Simulation summary

tetragonal RaPd2P4 (211) (space group I4/mmm, No. 139) by r²SCAN (remark: on (211), S next to Ra, H to P) → DFT-r2SCAN reaction barrier for H2S dissociation from the adsorbed molecular precursor 0.31 eV, final-state energy for H2S dissociation onto adjacent sites (r2SCAN) -0.17 eV, transition-state energy ETS for dissociative adsorption of H2S (r²SCAN) -0.173 eV
orthorhombic YNiSi2 (131) (space group Cmcm, No. 63) by r²SCAN (remark: on (131), S next to Y, H to Ni and Y) → DFT-r2SCAN reaction barrier for H2S dissociation from the adsorbed molecular precursor 0.18 eV, transition-state energy ETS for dissociative adsorption of H2S (r²SCAN) -0.585 eV